Computed values

With DFT (r2SCAN), we obtain for Co2MnSn (F-43m) a density ρ of 8.65 g/cm^3, an energy relative to the most stable decomposition products of 219 meV/atom, an E_coh per atom of 3.90 eV per atom and an electronic density of states at the Fermi level N(EF) of 0.84 per eV per atom. When FeAl (Pm-3m) is measured, the density is 5.6 g/cm³. Calculations on iron monoaluminide (P4/mmm) with revTPSS yield a density ρ of 5.90 g/cm^3 and an electronic density of states at the Fermi level N(EF) of 0.74 per eV per atom. Calculations on GeSe2Sn (Pmc21) with r2SCAN+rVV10 yield a density ρ of 5.73 g/cm^3, an energy relative to the most stable decomposition products of 21 meV/atom and an E_coh per atom of 3.57 eV per atom. With r2SCAN+rVV10, we obtain for AgSbTe (Pnma) a density ρ of 6.07 g/cm^3, an energy relative to the most stable decomposition products of 64 meV/atom and an E_coh per atom of 2.84 eV per atom.